First-principles data

## Co2Si (P63/mmc)
r2SCAN results
electronic density of states near the Fermi level (within about 0.4 eV): 0.864 states/eV per atom

## orthorhombic Ta4PdIr11 (No. 38), closely spaced dopants
HSE06 results
electronic density of states near the Fermi level (within about 0.4 eV): 0.277 states/eV per atom

## tetragonal ScPt5Pd2 (No. 139), neutral platinum-on-palladium antisite defect (Pt_Pd), simulation box of 32 atoms
r2SCAN results
electronic density of states near the Fermi level (within about 0.4 eV): 0.858 states/eV per atom

## β-MoGe2 (No. 139), gold replacing molybdenum (Au_Mo), 1/16 substitution
PBEsol results
electronic density of states near the Fermi level (within about 0.4 eV): 0.245 states/eV per atom

## cubic Nb3Zn (No. 223)
PBEsol results
electronic density of states near the Fermi level (within about 0.4 eV): 1.248 states/eV per atom

## W2P3 (C2/m), neutral O interstitial, 30-atom cell
TASK results
electronic density of states near the Fermi level (within about 0.4 eV): 0.319 states/eV per atom

## FeZn2Al3Ga3 (P-62m)
r2SCAN results
electronic density of states near the Fermi level (within about 0.4 eV): 0.426 states/eV per atom

## rhombohedral V5Ga2C3 (No. 166), neutral vanadium-on-gallium antisite defect, simulation box of 40 atoms
r2SCAN results
electronic density of states near the Fermi level (within about 0.4 eV): 0.547 states/eV per atom

## tetragonal Ni4CuAl3 (No. 123)
r2SCAN+rVV10 results
electronic density of states near the Fermi level (within about 0.4 eV): 0.462 states/eV per atom

## orthorhombic Pt10LiPdAg4 (No. 65)
PBEsol results
remark: doubtful: it relaxed to a cell whose proportions differ from the given one's by over 8%
electronic density of states near the Fermi level (within about 0.4 eV): 0.852 states/eV per atom
enthalpy of mixing ΔH_mix from the I4/mmm end members Pt5PdAg2 and Pt5LiAg2: -4.958 meV atom⁻¹

## cubic IrCo2Ga (No. 216), manganese replacing cobalt (Mn_Co) (next to 4 Co and 4 Ir), doped with 25% manganese
PBEsol results
electronic density of states near the Fermi level (within about 0.4 eV): 0.827 states/eV per atom
spin polarization near the Fermi level: -17.36 %
cell spin magnetic moment: 7.762 μ_B
largest on-site spin moment: 3.080 μ_B

## rhombohedral SrInB2O6 (No. 148)
HISS results
electronic density of states near the Fermi level (within about 0.4 eV): 0.366 states/eV per atom

## rhombohedral Mg3TiRh4 (No. 166), neutral rhodium-on-titanium antisite defect (Rh_Ti), simulation box of 32 atoms
TM results
electronic density of states near the Fermi level (within about 0.4 eV): 0.560 states/eV per atom

## hexagonal Sr6PtBi2 (No. 189), potassium replacing strontium (K_Sr) (11-fold site), 1/18 substitution
HSE06 results
electronic density of states near the Fermi level (within about 0.4 eV): 0.489 states/eV per atom

## rhombohedral Ti4NbCN4 (No. 160), neutral titanium-site vacancy (V_Ti) (site 3 of 4), simulation box of 40 atoms
r2SCAN results
electronic density of states near the Fermi level (within about 0.4 eV): 0.351 states/eV per atom

## monoclinic Sb4As2Se2S (No. 12)
PBEsol results
electronic density of states near the Fermi level (within about 0.4 eV): 0.197 states/eV per atom

## hexagonal Y5Ge3C (No. 193)
r2SCAN+SOC results
electronic density of states near the Fermi level (within about 0.4 eV): 0.485 states/eV per atom

## lautite (CuAsS), lead replacing arsenic (Pb_As), 1/16 substitution
r2SCAN+SOC results
electronic density of states near the Fermi level (within about 0.4 eV): 0.154 states/eV per atom

## monoclinic Rh3PtGa2 (No. 10)
optB88-vdW results
electronic density of states near the Fermi level (within about 0.4 eV): 0.707 states/eV per atom

## hexagonal Ti4GaC2S (No. 187)
LAK results
electronic density of states near the Fermi level (within about 0.4 eV): 0.314 states/eV per atom

## orthorhombic Ti2WCuAl8 (No. 38), silicon replacing aluminum (Si_Al) (next to 6 Al, 2 Cu, 2 Ti and 2 W), 1/24 substitution
HISS results
electronic density of states near the Fermi level (within about 0.4 eV): 0.322 states/eV per atom

## tetragonal Ti3Pd5 (No. 123), hafnium replacing titanium (Hf_Ti) (next to 9 Pd and 5 Ti), 1/12 substitution
PBEsol results
electronic density of states near the Fermi level (within about 0.4 eV): 0.736 states/eV per atom

## orthorhombic La4PtPd3 (No. 25), neutral lanthanum-site vacancy (V_La) (next to 3 Pd and 4 Pt), simulation box of 32 atoms
r2SCAN+D3(BJ)-ATM+SOC results
electronic density of states near the Fermi level (within about 0.4 eV): 0.704 states/eV per atom

## hexagonal Ti (No. 191), substitutional lanthanum atom (La_Ti) (14-fold site), doped with 5.56% lanthanum
HSE03 results
electronic density of states near the Fermi level (within about 0.4 eV): 0.830 states/eV per atom